| compound | symmetry | functional | electron band mass [mₑ] |
|---|---|---|---|
| Rb2PbZnF6 | Fm-3m | r²SCAN | 0.79 |